Computed values

Q: What does HSE06 give for Al2InGa2As5 (Cm) (+1.2% biaxial strain in the (010) plane)?
A: The computed E_gap is 1.31 eV.